Calculated properties

compound & symmetry & system & theory & remark & result \\
\hline
cubic BaWF6 & Fm-3m & uniaxially strained by +2% along [001], zero transverse strain & optB88-vdW & doubtful: the average over energy may be far from the value at the Fermi level itself, and can even change the other way & DOS near EF (about ±0.2 eV) 1.953 states/eV per atom \\
tetragonal NbMoN & P4/nmm & - & HSE & - & DOS near EF (about ±0.2 eV) 0.248 states/eV per atom; G_VRH 191.4 GPa; Hill Young's modulus EH 479.3 GPa; C11 615.4 GPa; C12 208.7 GPa; C13 169.5 GPa \\
C49 HfSi2 & Cmcm & at 16 GPa & HSE12 & - & DOS near EF (about ±0.2 eV) 0.148 states/eV per atom \\
tetragonal V7Ir & I4/mmm & - & HSE & - & DOS near EF (about ±0.2 eV) 0.655 states/eV per atom \\
cubic LiRh2Ga & Fm-3m & - & r²SCAN & - & DOS near EF (about ±0.2 eV) 0.619 states/eV per atom; avg. Fermi velocity vF 5.937 10⁵ m/s \\
AuAsTe4 & C2/m & -1.5% uniaxial strain along [100] & WC & - & DOS near EF (about ±0.2 eV) 0.482 states/eV per atom; ΔE vs. the undeformed cell 0.740 meV atom⁻¹; tension-positive uniaxial stress -0.623 GPa \\
hexagonal TiNiCuAl & P-6m2 & - & vdW-DF3-opt1 & - & DOS near EF (about ±0.2 eV) 0.648 states/eV per atom \\
hexagonal YCu3Al2 & P6/mmm & - & GGA-PBEsol & - & DOS near EF (about ±0.2 eV) 0.442 states/eV per atom; G_VRH 64.34 GPa; Hill Young's modulus EH 162.0 GPa; C11 180.1 GPa; C12 70.44 GPa; C13 71.34 GPa \\